Q: What does DFT-PBEsol give for the band of the antisymmetric C-H stretch of CH2 bonded to two C (2 modes per cell) at the reacting site after the step O-H* + SiMe3(NC4H8) → O-SiMe2(NC4H8)* + CH4 on alpha-cristobalite SiO₂ (101) surface carrying 4.9 × 10¹⁴ single silanols/cm² (1.6 nm² cell) (remark: not checked against measurements; the product may have lower forms; rough, from few k-points)?
A: The in-plane IR intensity per cell (x + y) is 14 km/mol.